DFT results

[r2SCAN] TaN (#189), Ru in solid solution, chemical potentials bounded by the elemental phases or spontaneous vacancy formation, competing compounds not considered (remark: not checked against measurements; may not be converged with the cell's size; this route is in doubt): equilibrium Ea for interstitial diffusion from the ground-state site, Ta-rich = 7.01 eV, equilibrium Ea for interstitial diffusion from the ground-state site, N-rich = 9.71 eV
[ωB97M-V//ωB97X-D3(BJ)] gaseous RhCp(C2Me2)(CO), name: (2-butyne)(carbonyl)(cyclopentadienyl)rhodium: C 2p AO contribution to the excess-electron MO (rearranged anion) = 67 %, Rh 4d AO contribution to the excess-electron MO (rearranged anion) = 28 %, root-mean-square (RMS) radius of the attached electron's orbital in the structurally rearranged anion = 2.2 Å